{"compound": "hcp Mn", "space_group": "P63/mmc", "method": "r2SCAN meta-GGA", "remark": "doubtful: it includes the strain energy of another functional's geometry", "energy relative to the P4132 structure [meV/atom]": 17.92}